Computed values

elementary step MoCl₄* → MoCl₃* + Cl* on Al-covered Mo(321) with 5.4 preadsorbed Al atoms per nm², 1.11 nm² cell
functional: rev-vdW-DF2
Mo–Cl distance in the transition state, breaking bond: 2.87 Å
transition-state imaginary-mode wavenumber with immobile slab atoms, sign dropped: 88 cm^-1
net QTAIM charge on the adsorbate in the transition state: -2.23 e
ZPE correction to the forward barrier: -0.03 eV